DFT results

When ordered Zr₀.₂₅Ti₁.₇₅N (Cm, no. 8) is calculated with PET-OMat-S (machine-learned potential), the shear modulus (Hill average) is 114.5 GPa and the Young's modulus (Hill average) is 286.3 GPa.
We ran DFT-PBE on Sn₂GeSiO₈ (C2, no. 5) (biaxially strained by -0.75% in the (100) plane) and found that its calculated smallest direct gap is 2.792 eV.